Simulation summary

r2SCAN gives an O atom (bonded to 3 In and 1 Ga; 3.33 Å from the defect) at an O vacancy (charge 0; the missing O was bonded to 1 In, 2 Ga and 1 Zn; nearest metals In at 1.6 Å, Zn at 2.0 Å, Ga at 2.3 Å, Ga at 2.5 Å and Ga at 2.8 Å) in amorphous InGaZnO4 (remark: not checked against measurements; a learned potential made the glass; with the core hole its sign may differ) an initial-state ΔBE(O 1s) vs. the O mean in the defect-free film of -0.15 eV and an initial-state O 1s core-level shift (CLS) from the same atom's binding energy in the pristine structure of 0.02 eV.